Task: estimate the TASK result for V_O with added N near the a-HfO2/a-In2O3 interface (2.0 Å into the a-HfO2 from interface 1) (remark: one site in one model; a metastable level in HSE06; includes a wider rearrangement of the stack; the same calculation in HSE06 missed its lab check).
Answer: +2/+1 trap level above the valence band edge of amorphous In2O3 1.14 eV and +1/0 trap level above the valence band edge of amorphous In2O3 1.95 eV